Computed values

SiMe3(NMe2) adsorbed on amorphous SiO2 with 2.1 OSiMe3 and 2.1 OH per nm², adsorbed without dissociation, 0.69/nm² / r2SCAN+rVV10 (remark: not checked against measurements; one small patch, and a learned potential made the glass; the surface is metastable, as it has a lower form) / adsorption energy (negative if bound) -0.60 eV